DFT results

ωB97M-V/SMD//B3LYP-D4 gives the aqueous oxidation of the Si-Si bond of Si(SiH3)3-SiH3 (a cluster model of silicon) by H2O2 with HF (3 further explicit waters, etchant at 1 mol/L, its parts already together, multistep oxidation) (remark: this method missed its lab check) a Gibbs energy ΔG of the post-reactive complex relative to the reactants at infinite separation (25 °C) of -443.7 kJ/mol. r²SCAN-D4/SMD//B3LYP-D4 predicts that the aqueous cleavage of the Zr-O bond of ZrF3-OSi(OH)3 (a cluster model of a silicate of Zr) by HF (3 further explicit waters, etchant at 1 mol/L, a path on which the metal first binds the new group) (remark: this method missed its lab check; includes the metal's uptake of water; the metal may hold too few waters; forms with a further bridge, which can be much lower, were left out) has a Gibbs energy ΔG of the post-reactive complex relative to the reactants at infinite separation (25 °C) of -86.7 kJ/mol. r²SCAN-D4/SMD//B3LYP-D4 gives the aqueous cleavage of the Si-Ge bond of SiH(GeH3)(OH)-GeH3 (a cluster model of SiGe) by HF2⁻ with NH4⁺ (3 further explicit waters, etchant at 1 mol/L, its parts already together, associative path) (remark: this method missed its lab check) a Gibbs energy ΔG of the post-reactive complex relative to the reactants at infinite separation (25 °C) of -77.1 kJ/mol. ωB97M-V/SMD//B3LYP-D4 predicts that the aqueous cleavage of the Si-O bond of Si(OH)2-O in the ring Si(OH)2O(SiH2O)3 (a cluster model of SiO2) by HF with HCl (3 further explicit waters, etchant at 1 mol/L, its parts already together, associative path) (remark: this method missed its lab check) has a Gibbs energy ΔG of the post-reactive complex relative to the reactants at infinite separation (25 °C) of 7.1 kJ/mol. PBE0-D3(BJ)/SMD//B3LYP-D4 predicts that the cleavage of the Al–O bond of [Al(OH)$_3$-OSi(OH)$_3$]⁻ (a cluster model for aluminum silicate) by OH⁻ in water (explicit solvation by 3 extra waters, 1 molar etchant, hydrolytic mechanism) (remark: this method missed its lab check; continuum solvation is poor at so high a charge; includes the metal's uptake of water; the metal may hold too few waters; forms with a further bridge, which can be much lower, were left out) has a Gibbs energy ΔG of the post-reactive complex relative to the reactants at infinite separation (25 °C) of 8.8 kJ/mol. ωB97M-V/C-PCM//B3LYP-D4 predicts that the aqueous cleavage of the Si-O bond of SiF3-OAl(OH)2(H2O) (a cluster model of a silicate of Al) by water (3 further explicit waters, in pure water, associative path) (remark: this method missed its lab check; includes the metal's uptake of water; the metal may hold too few waters; forms with a further bridge, which can be much lower, were left out) has a Gibbs energy ΔG of the post-reactive complex relative to the reactants at infinite separation (25 °C) of 9.4 kJ/mol. ωB97M-V/C-PCM//B3LYP-D4 predicts that rupture of the Si–O linkage of Si(OSiH$_3$)$_3$-OSiH$_3$ (a molecular model of SiO$_2$) on attack by HF together with H$_3$PO$_4$ in water (with 3 extra water molecules treated explicitly, 1 mol L⁻¹ preassembled etchant, via an associative pathway) (remark: this method missed its lab check) has a Gibbs energy ΔG of the post-reactive complex relative to the reactants at infinite separation (25 °C) of 33.0 kJ/mol. ωB97M-V/SMD//B3LYP-D4 gives the aqueous oxidation of the Si-Si bond of SiH2(NH2)-SiH3 (a cluster model of silicon-rich nitride) by HO2⁻ (3 further explicit waters, etchant at 1 mol/L, multistep oxidation) (remark: this method missed its lab check) a Gibbs energy ΔG of the post-reactive complex relative to the reactants at infinite separation (25 °C) of -531.1 kJ/mol.